Simulation summary

## bcc W symmetric tilt Σ9 (221)/[1-10] GB with Ti solute, most compressed W substitutional site, solute coverage 1/0.90 nm⁻²
r²SCAN results
remark: this method missed its lab check
segregation energy from substitutional solution in bulk tungsten (negative when the solute is bound): 0.20 eV